DFT results

We ran PBEsol on HSE06 geometries on a nearest-neighbor Sc$_{\mathrm{Hf}}$–Ta$_{\mathrm{Hf}}$ pair in ferroelectric orthorhombic HfO$_2$ (charge -1, spin 1/2, about C1 symmetry, nucleus: Ta with 7 O at 1.98 to 2.33 Å, part of the defect and with the most spin) (remark: transition-metal guests' couplings missed their lab check; much of the isotropic part may be the PAW potential's error; the PAW potential made test molecules' isotropic parts too large; the electron may be partly the host's own; the orbital term is left out, and may be large; the isotropic part lacks core polarization) and found that its isotropic hyperfine interaction parameter for tantalum-181 is -261 MHz.